Simulation summary

Within r2SCAN on HSE06 geometries, Si on Ga's site next to interstitial N in wurtzite GaN [P63mc] (charge +1, spin 1/2, about Cs symmetry, nucleus: Ga with 4 N at 1.90 to 1.92 Å, 1.9 Å from the atom with the most spin, mean of 2 alike) is found to have a ⁶⁹Ga nuclear quadrupole coupling eQV_zz/h of 19.3 MHz and an integrated spin magnetization in the atom's Voronoi volume of -0.006 electrons. Br incorporated on the O sublattice (BrO) in beta-gallium oxide (charge +2, spin 1/2, on the O site with 3 Ga at a mean 1.91 Å, about C1 symmetry, nucleus: Ga with 6 O at 1.92 to 2.16 Å, 2.16 Å from the atom with the most spin) was studied in HSE06 (remark: this charge is never the stable one), where its ⁶⁹Ga nuclear quadrupole coupling eQV_zz/h equals 23.2 MHz, its nuclear quadrupole coupling asymmetry η equals 0.50, its integrated spin magnetization in the atom's Voronoi volume equals -0.001 electrons, its s-projected spin magnetization within the atom's PAW sphere equals -0.003 electrons, its p-orbital spin population in the atom's PAW sphere equals -0.002 electrons and its atomic d spin population ρd (PAW sphere) equals 0.003 electrons.